DFT results

When the Sn(CH3O)3(CH3) + CH3OH → Sn(CH3O)4 + CH4 protolysis transition state in the gas phase (singlet path) is calculated with ωB97X-D3(BJ), the H-C distance (forming bond) is 1.41 Å and the H-C Mayer bond order (forming bond) is 0.46.
When the reactant complex of the protolysis reaction AlH(CH3)2 + CH3CH(CH3)OH → AlH(CH3CH(CH3)O)(CH3) + CH4 in the gas phase (singlet) is calculated with ωB97X-D3(BJ), the H-C distance (bond that the reaction forms) is 2.72 Å and the H-C Mayer bond order (bond that the reaction forms) is 0.00.
When the saddle point of the gas-phase Al(CH3)3 + (CH3)2NNH2 → Al(CH3N(CH3)NH)(CH3)2 + CH4 protolysis step (singlet path) is calculated with ωB97X-D3(BJ), the H-C distance (forming bond) is 1.43 Å and the H-C Mayer bond order (forming bond) is 0.45.
When the reactant complex of the gas-phase protolysis Al(CH3)2Cl + (CH3)3CNH2 → Al((CH3)3CNH)(CH3)Cl + CH4 (singlet) is calculated with ωB97X-D3(BJ), the H-C distance (bond that the reaction forms) is 3.03 Å and the H-C Mayer bond order (bond that the reaction forms) is 0.00.
We ran ωB97X-D3(BJ) on the transition state of the gas-phase silylation MoH2(EtCp)2 + SiH4 → MoH2(EtCp)(SiH3) + EtCpH (singlet path; EtCpH: 1-ethylcyclopentadiene) and found that its H-C distance (forming bond) is 1.61 Å and its H-C Mayer bond order (forming bond) is 0.29.